DFT results

LDA predicts that Cr2Co (Fd-3m) (on the lattice of Cr2Ru) has a DOS within ~0.2 eV of EF of 1.218 states/eV per atom, a spin polarization near EF of -0.21 % and a maximum atom-resolved spin moment of 0.195 Bohr magnetons.

PBEsol predicts that Ru3Pt (Imm2) has a DOS within ~0.2 eV of EF of 1.062 states/eV per atom and an average Fermi velocity of 3.943 10⁵ m/s.

vdW-DF2 predicts that Sn3Se4Te2 (Cm) (at 4.5 GPa) has a DOS within ~0.2 eV of EF of 0.415 states/eV per atom.

PBEsol predicts that Au5Cd4 (I4/mmm) has a DOS within ~0.2 eV of EF of 0.295 states/eV per atom.

LAK predicts that Al₈Ir (#139) (at 20 GPa) has a DOS within ~0.2 eV of EF of 0.365 states/eV per atom.

BLYP predicts that Mo₅NbW₄ (#123) (remark: doubtful) has a DOS within ~0.2 eV of EF of 0.627 states/eV per atom.

LAK gives Pt₄Rh (#87) a DOS within ~0.2 eV of EF of 1.776 states/eV per atom.

HSE06 gives Cr₇V (#139) a DOS within ~0.2 eV of EF of 0.428 states/eV per atom.

vdW-DF-cx gives Mn2MoS2Se4 (P3m1) a DOS within ~0.2 eV of EF of 0.581 states/eV per atom, a spin polarization near EF of -35.73 % and a maximum atom-resolved spin moment of 2.634 Bohr magnetons.

r2SCAN predicts that NbRu₄VZn₂ (#123) has a DOS within ~0.2 eV of EF of 0.572 states/eV per atom.

r2SCAN+rVV10 predicts that PbGeTe6 (P4/mmm) (+2.4% biaxial strain in the (110) plane) has a DOS within ~0.2 eV of EF of 0.380 states/eV per atom and a direction-averaged in-plane stress σip (positive for tension) of 1.380 GPa.

optB88-vdW predicts that BaGe₂IrPt (#119) has a DOS within ~0.2 eV of EF of 0.440 states/eV per atom.

r2SCAN+rVV10 predicts that FeHf₃Ir₂ (#123) (+2.4% biaxial strain in the (001) plane) (remark: doubtful) has a DOS within ~0.2 eV of EF of 0.633 states/eV per atom.

TM gives BPt₆Ti₂ (#225) (on the lattice of Ti2Co6B) a DOS within ~0.2 eV of EF of 0.980 states/eV per atom.

optB88-vdW+SOC gives UCoGa (P-62m) (+0.8% biaxial strain in the (0001) plane) a DOS within ~0.2 eV of EF of 1.496 states/eV per atom, a maximum atom-resolved spin moment of 1.058 Bohr magnetons and a maximum absolute m_orb over all atomic sites of 1.050 Bohr magnetons.

rVV10 gives Co₃Fe (#187) a DOS within ~0.2 eV of EF of 1.136 states/eV per atom, an average Fermi velocity of 2.483 10⁵ m/s, a spin polarization near EF of -49.63 % and a maximum atom-resolved spin moment of 2.311 Bohr magnetons.